crystal & space group & case & functional & remark & result \\
\hline
Zr4TiN5 (zirconium titanium nitride) & R-3m & +0.5% biaxial strain in the (0001) plane & PBEsol & - & DOS within ~0.2 eV of EF 0.348 states/eV per atom; E_strained − E_unstrained 0.794 meV/atom; average in-plane stress (tensile positive) 2.386 GPa \\
LiRhPtBi intermetallic & F-43m & - & PBEsol & - & DOS within ~0.2 eV of EF 0.899 states/eV per atom; mean magnitude of the group velocity on the Fermi surface 2.916 10⁵ m/s \\
LuAuGe (lutetium gold germanide) & P63mc & -0.75% uniaxial strain along [11-20] & PBE & doubtful & DOS within ~0.2 eV of EF 0.148 states/eV per atom \\
B20 nickel monosilicide & P213 & +1% uniaxial strain along [001] & r²SCAN & - & DOS within ~0.2 eV of EF 0.310 states/eV per atom \\